Calculated properties

Q: What does r2SCAN meta-GGA give for Al2Ga4NP3As2 (space group Pm)?
A: The average volume per atom is 19.4 Å^3/atom.